{"formula": "Pt3S2Te2Se2", "case": "two-dimensional crystal", "xc": "r2SCAN", "mixing enthalpy ΔH_mix with respect to Pt3S2Se4 and Pt3S2Te4 in the same 2D structure [meV per atom]": 6.444}